Simulation summary

Calculations on antimony at the gallium position ($\mathrm{Sb_{Ga}}$) in β-gallium sesquioxide (C2/m, monoclinic) (charge +2, on the Ga site with 6 O at 1.94 to 2.07 Å, atom: Ga with 6 O at 1.90 to 2.18 Å, 3.1 Å from the defect) with PBEsol ΔSCF on r²SCAN geometries (remark: such values missed their lab check, which had only other elements) yield a Ga 2p binding energy shift with respect to the corresponding site in the pristine bulk of 0.89 eV and a Ga 2p core-level shift with respect to the site-averaged pristine bulk value of 0.83 eV.
Calculations on a Ga atom (with a share of the trapped electrons; neighbours O at 1.90, 1.95 and 1.95 Å; nearest metal In at 2.92 Å; 1.5 Å from the defect) at an O vacancy (charge 0; the missing O was bonded to 1 In, 1 Ga and 2 Zn; nearest metals Ga at 1.5 Å, In at 1.9 Å, Zn at 2.2 Å, Zn at 2.5 Å and In at 3.5 Å) in a-InGaZnO$_4$ obtained at a quenching rate of 270 K ps⁻¹ with r²SCAN ΔSCF (remark: not checked against measurements; a learned potential made the glass) yield a gallium 2p core-level binding energy minus its mean value in the film without defects of -0.25 eV.
With HSE06 ΔSCF on r²SCAN geometries, we obtain for a Ga atom (neighbours O at 1.81, 1.88 and 1.96 Å; H at 1.57 Å; nearest metal Zn at 2.79 Å; 1.57 Å from the defect) at an O vacancy holding two H (charge 0; as two H on metals; the missing O was bonded to 1 In, 1 Ga and 2 Zn; nearest metals In at 1.9 Å, Zn at 2.4 Å, Zn at 2.4 Å, Ga at 2.7 Å and Zn at 3.4 Å) in amorphous indium gallium zinc oxide with an atomic ratio of In:Ga:Zn = 1:1:2 (remark: not checked against measurements; a learned potential made the glass; includes a lasting rearrangement of the glass) a gallium 2p core-level binding energy minus its mean value in the film without defects of 0.04 eV.
Calculations on a Ga atom (neighbours O at 1.83, 1.84 and 1.84 Å; H at 1.57 Å; nearest metal Ga at 3.07 Å; 1.57 Å from the defect) at an O vacancy holding two H (charge +2; as one H on metal and a hydroxyl; the missing O was bonded to 2 Ga and 1 Zn; nearest metals Ga at 1.7 Å, Zn at 1.9 Å, Ga at 2.5 Å, Ga at 3.1 Å and In at 3.5 Å) in amorphous indium gallium zinc oxide with an atomic ratio of In:Ga:Zn = 1:3:2 with HSE06 ΔSCF on r²SCAN geometries (remark: not checked against measurements; a learned potential made the glass; without the cell's charged background, about 0.2 eV higher per unit of positive charge) yield a gallium 2p core-level binding energy minus its mean value in the film without defects of -0.21 eV.
With PBEsol ΔSCF on r²SCAN geometries, we obtain for a gallium self-interstitial ($\mathrm{Ga_{i}}$) in gallium monoarsenide (charge +1, atom: Ga with 4 As at 2.41 to 2.55 Å and 1 Ga at 2.64 Å, bonded to the defect's own Ga) (remark: such values missed their lab check, which had only other elements; one k-point can split like atoms by about 0.3 eV) a Ga 2p BE shift vs. pristine crystal of 0.32 eV.
Calculations on a Ga atom (with a share of the trapped electrons; neighbours O at 1.88, 1.88 and 1.88 Å; nearest metal In at 2.97 Å; 1.67 Å from the defect) at an O vacancy (charge 0; the missing O was bonded to 2 In and 1 Ga; nearest metals Ga at 1.7 Å, In at 1.9 Å, In at 2.0 Å, Ga at 3.7 Å and In at 3.7 Å) in a-In-Ga-O (cation ratio In:Ga = 1:1) with LAK ΔSCF on r²SCAN geometries (remark: not checked against measurements; a learned potential made the glass; the structure isn't a minimum in HSE06) yield a gallium 2p core-level binding energy minus its mean value in the film without defects of -0.40 eV.
With LAK ΔSCF on r²SCAN geometries, we obtain for a Ga atom (neighbours O at 1.86, 1.87 and 1.88 Å; H at 1.57 Å; nearest metal Zn at 3.14 Å; 1.57 Å from the defect) at interstitial H (charge -1; as H on metal; nearest metals Ga at 1.6 Å, Ga at 2.4 Å, Zn at 2.5 Å, Zn at 3.0 Å and In at 3.5 Å) in amorphous indium gallium zinc oxide with an atomic ratio of In:Ga:Zn = 2:2:1 (remark: not checked against measurements; a learned potential made the glass; usually not the lowest form at this charge; includes a lasting rearrangement of the glass; without the cell's charged background, about 0.2 eV higher per unit of positive charge) a gallium 2p core-level binding energy minus its mean value in the film without defects of 0.31 eV.